Task: estimate the r2SCAN result for the recoil ejection of O from the surface of initially bare TiN(100), then modified (added O: 2.8 per nm²) (kick along the outward normal to the O atom, which has 1 O-Ti bond to the surface and is outermost, 0.71 nm² cell at 0 K).
Answer: O–Ti bond length to the surface before the recoil 1.65 Å, net Bader charge of the kicked oxygen atom prior to recoil -0.91 e and average Bader charge on the bonded Ti neighbours prior to recoil 1.93 e